Calculated properties

[DFT (r2SCAN)] CaGaAlSiN4 [P3_1, no. 144]: formation energy = -1.24 eV/atom
[DFT (r2SCAN)] Ti3Pt2CuInSn2 [Imm2, no. 44]: formation energy = -0.66 eV/atom
[r2SCAN+rVV10] KMo2SbSe [P-6m2]: formation energy = -0.46 eV/atom
[r2SCAN+U] Cu3Mg16O19 [R-3, no. 148]: formation energy = -2.67 eV/atom
[hybrid DFT (HSE06)] Li12SbAs3 [Pm-3m]: formation energy = -0.76 eV/atom
[r2SCAN+rVV10] CsDySe2 [R-3m]: formation energy = -2.04 eV/atom
[r2SCAN+U] W2MoO9 [P-1]: formation energy = -2.07 eV/atom
[DFT (r2SCAN)] CeFeGe2 [Immm]: formation energy = -0.45 eV/atom
[DFT (r2SCAN)] Ba3LaH9 [P3m1]: formation energy = -0.62 eV/atom
[DFT (r2SCAN)] Ti8CN2 [C2/m, no. 12]: formation energy = -0.92 eV/atom
[DFT (r2SCAN)] Ca2BN2H [P2_1/m, no. 11]: formation energy = -1.12 eV/atom
[DFT (r2SCAN)] Sn5As6 [P-3m1, no. 164]: formation energy = -0.03 eV/atom
[DFT (r2SCAN)] CsSn2Nb3O10 [Pmc2_1, no. 26]: formation energy = -2.44 eV/atom
[r2SCAN+rVV10] YBi22MoAs8Te24 [Cm]: formation energy = -0.17 eV/atom
[DFT (r2SCAN)] Hg3Al2C [P6_3/mmc, no. 194]: formation energy = 0.04 eV/atom
[r2SCAN+U] Mn8Sb16O33 [P1, no. 1]: formation energy = -1.65 eV/atom
[r2SCAN+rVV10] HgGeTeO6 [P312]: formation energy = -1.24 eV/atom
[DFT (r2SCAN)] Cs3TiS3 [Cmce, no. 64]: formation energy = -1.52 eV/atom
[r2SCAN+D4] V(NH3)O2F [Pc, no. 7]: formation energy = -1.57 eV/atom
[DFT (r2SCAN)] CsSi27Sb3 [Cmmm, no. 65]: formation energy = -0.03 eV/atom
[DFT (r2SCAN)] Sr10Ca2Ga4Al10O32Te [I-4]: formation energy = -3.04 eV/atom
[r2SCAN+U] BeNiAl4O8 [R-3m]: formation energy = -3.03 eV/atom
[DFT (r2SCAN)] Y8Rh3Pd21 [P4mm, no. 99]: formation energy = -0.83 eV/atom
[DFT (r2SCAN)] LaIr2 [Fd-3m]: formation energy = -0.78 eV/atom